optB88-vdW predicts that Ni3Au2Ga2 [No. 166] has a DOS within ~0.2 eV of E_F of 0.540 states/eV per atom.

r²SCAN gives Nb3Ta7 [C2/m] a DOS within ~0.2 eV of E_F of 1.365 states/eV per atom.